Simulation summary

ZrHfSi2O8 (Cm), Si-site vanadium (site 2 of 2), 12.5% V substitution by r²SCAN => a-axis lattice constant 12.20 Å, b 3.753 Å, c lattice constant 6.470 Å, average distance from the dopant site to its 6 nearest neighbors 1.943 Å, relative change in volume per atom 1.430 %